a-InGaZnO4, O atom (bonded to 2 In and 1 Ga; 3.53 Å from the defect) at interstitial H (charge -1; as a hydroxyl; nearest metals Ga at 2.6 Å, Zn at 2.6 Å, Zn at 2.8 Å, In at 2.9 Å and In at 3.1 Å)
functional: HSE06 on r2SCAN geometries
remark: such values missed their lab check; a learned potential made the glass; metals trap two of the electrons, and in HSE06 such forms are almost never as stable as charge +1
¹⁷O C_Q: 5.78 MHz